Computed values

## Rb3Mg2H7 (I4/mmm)
r2SCAN+rVV10 results
highest value of the Brillouin figure n⁷p²/(ρv): 86.0 10⁻⁹ m² s/kg
dn_avg/dP: 9.49 10⁻³ per GPa
largest stress-optical coefficient: 8.55 per TPa
maximum acousto-optic figure of merit M2 for longitudinal waves: 2.51 10⁻¹⁵ s³/kg

## hexagonal BePRb (P6_3/mmc)
r2SCAN+rVV10 results
highest value of the Brillouin figure n⁷p²/(ρv): 193 10⁻⁹ m² s/kg
dn_avg/dP: 8.23 10⁻³ per GPa
largest stress-optical coefficient: 6.29 per TPa
maximum acousto-optic figure of merit M2 for longitudinal waves: 2.69 10⁻¹⁵ s³/kg

## Na2LiRhH6 (P-3m1)
r2SCAN+rVV10 results
highest value of the Brillouin figure n⁷p²/(ρv): 270 10⁻⁹ m² s/kg
dn_avg/dP: 24.58 10⁻³ per GPa
largest stress-optical coefficient: 22.44 per TPa
maximum acousto-optic figure of merit M2 for longitudinal waves: 11.73 10⁻¹⁵ s³/kg

## monoclinic Cl6GePb2 (P2_1/c)
r2SCAN+rVV10 results
highest value of the Brillouin figure n⁷p²/(ρv): 1599 10⁻⁹ m² s/kg
dn_avg/dP: 64.39 10⁻³ per GPa
largest stress-optical coefficient: 80.17 per TPa
maximum acousto-optic figure of merit M2 for longitudinal waves: 258.27 10⁻¹⁵ s³/kg

## tetragonal AgS2Y (P-42_1m)
r2SCAN+rVV10 results
highest value of the Brillouin figure n⁷p²/(ρv): 1057 10⁻⁹ m² s/kg
dn_avg/dP: 11.98 10⁻³ per GPa
largest stress-optical coefficient: 31.21 per TPa
maximum acousto-optic figure of merit M2 for longitudinal waves: 17.24 10⁻¹⁵ s³/kg

## CsYbBr3 (Pm-3m)
r2SCAN+rVV10 results
highest value of the Brillouin figure n⁷p²/(ρv): 775.5 10⁻⁹ m² s/kg
dn_avg/dP: 38.67 10⁻³ per GPa
largest stress-optical coefficient: 19 per TPa
maximum acousto-optic figure of merit M2 for longitudinal waves: 49.33 10⁻¹⁵ s³/kg

## rhombohedral Cl2Li5N (R-3m)
r2SCAN+rVV10 results
highest value of the Brillouin figure n⁷p²/(ρv): 81.6 10⁻⁹ m² s/kg
dn_avg/dP: 5.44 10⁻³ per GPa
largest stress-optical coefficient: 7.3 per TPa
maximum acousto-optic figure of merit M2 for longitudinal waves: 1.29 10⁻¹⁵ s³/kg

## NaTlB2S6 (P1)
r2SCAN+rVV10 results
highest value of the Brillouin figure n⁷p²/(ρv): 2019.8 10⁻⁹ m² s/kg
dn_avg/dP: 56.19 10⁻³ per GPa
maximum acousto-optic figure of merit M2 for longitudinal waves: 159.4 10⁻¹⁵ s³/kg

## tetragonal CdCl5Cs3 (I4/mcm)
r2SCAN+rVV10 results
highest value of the Brillouin figure n⁷p²/(ρv): 209.2 10⁻⁹ m² s/kg
dn_avg/dP: 34.76 10⁻³ per GPa
largest stress-optical coefficient: 5.6 per TPa
maximum acousto-optic figure of merit M2 for longitudinal waves: 22.68 10⁻¹⁵ s³/kg

## triclinic CdHg2O6S (P-1)
r2SCAN+rVV10 results
highest value of the Brillouin figure n⁷p²/(ρv): 136.8 10⁻⁹ m² s/kg
dn_avg/dP: 7.23 10⁻³ per GPa
maximum acousto-optic figure of merit M2 for longitudinal waves: 9.50 10⁻¹⁵ s³/kg

## tetragonal AuCsO (I4/mmm)
r2SCAN+rVV10 results
highest value of the Brillouin figure n⁷p²/(ρv): 369.9 10⁻⁹ m² s/kg
dn_avg/dP: 29.04 10⁻³ per GPa
largest stress-optical coefficient: 24.8 per TPa
maximum acousto-optic figure of merit M2 for longitudinal waves: 56.37 10⁻¹⁵ s³/kg

## monoclinic Cd2O6TeTl2 (C2/m)
r2SCAN+rVV10 results
highest value of the Brillouin figure n⁷p²/(ρv): 441.8 10⁻⁹ m² s/kg
dn_avg/dP: 7.55 10⁻³ per GPa
largest stress-optical coefficient: 20.6 per TPa
maximum acousto-optic figure of merit M2 for longitudinal waves: 12.95 10⁻¹⁵ s³/kg

## orthorhombic AlNaRb2Sb2 (Ibam)
r2SCAN+rVV10 results
highest value of the Brillouin figure n⁷p²/(ρv): 122.6 10⁻⁹ m² s/kg
dn_avg/dP: -1.54 10⁻³ per GPa
largest stress-optical coefficient: 28.78 per TPa
maximum acousto-optic figure of merit M2 for longitudinal waves: 19.2 10⁻¹⁵ s³/kg

## rhombohedral Ag3As2Cs3 (R-3m)
r2SCAN+rVV10 results
highest value of the Brillouin figure n⁷p²/(ρv): 1194.6 10⁻⁹ m² s/kg
dn_avg/dP: 46.83 10⁻³ per GPa
largest stress-optical coefficient: 57.3 per TPa
maximum acousto-optic figure of merit M2 for longitudinal waves: 130.82 10⁻¹⁵ s³/kg

## orthorhombic Ga5O12Pr3 (Pmc2_1)
DFT-r2SCAN results
highest value of the Brillouin figure n⁷p²/(ρv): 12.1 10⁻⁹ m² s/kg
dn_avg/dP: -1.38 10⁻³ per GPa
largest stress-optical coefficient: 3.15 per TPa
maximum acousto-optic figure of merit M2 for longitudinal waves: 1.08 10⁻¹⁵ s³/kg